Simulation summary

amorphous SiO2 terminated with free OH groups at 1.4 per nm², etch step (*O)2SiF2 + HF(g) + H2O(g) → (*O)SiF3 + *OH + H2O(g) (HF breaking the Si-O back bond, with H2O as the proton's relay; once the site has reacted with 1 HF), 1.45 nm² slab cell, reaction at the Si with starting bonds of 1.58 and 1.58 Å to F and 1.59 and 1.61 Å to O, of which the 1.61 Å one is cleaved by RPBE//r²SCAN+rVV10 (remark: not checked against measurements; one patch of a glass that a learned potential made; one site of one small amorphous model; the surface is metastable, as it has a lower form) → coadsorption energy E_coads of both reactant molecules (negative = bound) -0.64 eV, ΔE_rxn from isolated reactants to adsorbed products (before desorption) -0.80 eV
hydroxylated monoclinic HfO2(001), with 7.6 bridging OH per nm², O atom (bonded to H and C; accepting an H bond from O, donating an H bond to O) of intact adsorbed hexafluoroacetylacetone (enol), coverage 0.95 per nm² by PBEsol ΔSCF on r²SCAN+rVV10 geometries (remark: its lab check passed, but had no case like this; at best metastable, as a reacted form is lower) → O 1s core-level binding energy (CLBE, from the surface's pre-adsorption vacuum level, aligned to one measured peak) 538.53 eV, O 1s binding energy shift relative to the substrate peak 3.12 eV